Calculated properties

Crystal & Symmetry & Case & Theory & Remark & Result \\
\hline
Mo1 Se6 Ta2 & C2/m, #12 & - & r2SCAN+rVV10 & - & d_interlayer (bulk) 6.47 angstrom; minimum interatomic separation between neighbouring layers 3.62 angstrom \\
bulk 2H-WSe2 & - & Ag interstitial migration, +1 charge state & DFT (r2SCAN) & this method missed its lab check & (0 0 1) in-plane migration barrier 0.60 eV \\
As1 Cu1 Si1 Zr1 & P4/nmm, #129 & dilute-limit P incorporation & DFT (r2SCAN) & it replaces As & dissolution enthalpy under solute-saturated conditions 0.28 eV; change in volume on solute incorporation -3.7 Å³ per solute atom \\
alpha-Mg2V2O7 & - & (010) surface plane, O (out of MgO5) termination above V, O, MgO4 (out of MgO5) and Mg, from the bulk band edges & hybrid DFT (HSE06) & - & CBM depth below vacuum 4.57 eV \\
sinoite (Si2N2O) & - & H–F complex (H_{i}–F_{O}) & hybrid DFT (HSE06) & - & magnetic moment (q = +2) 0 Bohr magnetons; magnetic moment (q = -2) 0 Bohr magnetons \\
Au2 Ni4 Si7 & C2/m, #12 & (001) surface plane, half a plane of Si termination above Au & DFT (r2SCAN) & - & specific surface energy 1.62 J/m2 \\
ordered CdSnAs0.5P1.5 & C2, #5 & As on the P site, 4c site at fractional coordinates (0.25, 0.26, 0.74), growth optimized for forming this defect & r2SCAN+rVV10 with HSE06 band edges & - & formation energy in the 0 charge state with the Fermi level at the valence band maximum 0.00 eV \\
K2BeF4 & Pnma & (100) surface, ending in KF over K, from the bulk band edges & DFT (r2SCAN) & - & CBM depth below vacuum -0.26 eV \\
Au1 In1 La1 & P-62m, #189 & (11-21) surface plane, AuIn termination above La and, on the other side, 2 Au termination above 2 La & DFT (r2SCAN) & - & average surface energy of the two slab faces 0.94 J/m2; mean tensile surface stress τ (in-plane average) 1.2 N/m \\
C14H14CuN4O8 & P-1 & (100) surface, ending in H (out of OH) over half a plane of H, half a plane of C, C, half a plane of H, half a plane of H, N, N, half a plane of C, C, C, half a plane of H, H, O (out of OH) and CO & r2SCAN+rVV10 & - & sphere-integrated magnetic moment of the topmost copper atoms 0.67 Bohr magnetons \\
Ti3GeO8 & C222 & F on O's site, site 8l at 0.25 0.46 0.75, in the growth that favours it most & r2SCAN with HSE06 band edges & further charges may be stable & defect formation energy at mid-gap -1.05 eV \\
Al0.875Mo0.125P & F-43m, #216 & disordered solid solution & DFT (r2SCAN) & - & site-averaged size of the atomic-sphere spin moment on molybdenum 0.70 Bohr magnetons \\
MgTiZn2 & P4/mmm & (001) surface, ending in MgTi over 2 Zn and, on the other side, ending in 2 Zn over MgTi & DFT (r2SCAN) & - & average surface energy of the two slab faces 1.51 J/m2; mean tensile surface stress τ (in-plane average) 1.6 N/m \\
Ge1 O5 Sr3 & P4/ncc, #130 & Ge monovacancy, optimal growth conditions for forming the defect & r2SCAN with HSE06 band edges & - & formation energy in the -4 charge state with the Fermi level at the valence band maximum 12.45 eV \\
ordered SrZr0.5Ti0.5O3 & I4/m, #87 & (110) surface plane, Sr2O2 termination above O, from the bulk band edges & hybrid DFT (HSE06) & - & CBM depth below vacuum 0.71 eV \\
BaZnP2O7 & P-1 & Al on Zn's site & r2SCAN with HSE06 band edges & - & no-phonon line energy for hole trapping by the defect in charge state 0 5.33 eV; relaxation energy for hole capture in charge state 0 1.95 eV; mean energy of the phonons coupled to hole capture by a centre of charge 0 56 meV; lower bound on the Huang–Rhys factor S for hole capture in charge state 0 34.7; classical NMP hole-capture barrier (initial charge state 0) 1.47 eV; free-to-bound emission peak (radiative hole capture, initial q = 0) 3.38 eV \\
Bi2Fe4O9 & Pbam & (100) surface, ending in Bi over FeO & r2SCAN+U & - & surface relaxation Δz of the outer Bi atoms (relative to the slab center, outward positive) -0.04 angstrom \\
Ni4 Zn1 Zr1 & F-43m, #216 & (110) surface plane, half a plane of Ni termination above ZrNi2Zn & DFT (r2SCAN) & - & E_vac − E_F 4.24 eV \\
Ni3PdSi4 & P21/m & dilute Ga solute & DFT (r2SCAN) & it replaces Si & dissolution enthalpy under solute-saturated conditions 0.10 eV; change in volume on solute incorporation 1.7 Å³ per solute atom \\
Ca0.9Sr0.1Ni4O8 & R-3m & random alloy & r2SCAN+U & - & E_f -1.26 eV per atom \\
F4 La2 Te1 & R-3m, #166 & (10-14) surface plane, F termination above F and La & DFT (r2SCAN) & - & surface relaxation Δz of the outer F atoms (relative to the slab center, outward positive) -0.33 angstrom \\
chalcopyrite CuGaSe2 & - & Se self-interstitial & DD-RSH-CAM & - & luminescence band width at 300 K for capture of an electron by the defect with charge +1 0.29 eV \\
Ga5 O12 Y3 & Ia-3d, #230 & neutral Y monovacancy, at the Y-rich extreme & DFT (r2SCAN) & - & E_form 15.23 eV \\
Ga2 Se1 Si1 & I-42d, #122 & Se on the Ga site, optimal growth conditions for forming the defect & r2SCAN with HSE06 band edges & - & formation energy in the +3 charge state with the Fermi level at the valence band maximum 3.46 eV; formation energy in the +2 charge state with the Fermi level at the valence band maximum 2.87 eV; formation energy in the +1 charge state with the Fermi level at the valence band maximum 2.51 eV; formation energy in the 0 charge state with the Fermi level at the valence band maximum 2.66 eV; formation energy in the -1 charge state with the Fermi level at the valence band maximum 3.18 eV \\